Calculated properties

1. rhombohedral Au<sub>4</sub>MgY<sub>2</sub>La in R-3m, no. 166: DFT (r2SCAN) reflectance at 450 nm 43 %, reflectance at 550 nm 62 %, reflectance at 633 nm 69 %, reflectance at 650 nm 70 %
2. tetragonal Au<sub>2</sub>HfCa in P4/mmm, no. 123: DFT (r2SCAN) reflectance at 450 nm 39 %, reflectance at 550 nm 44 %, reflectance at 633 nm 48 %, reflectance at 650 nm 50 %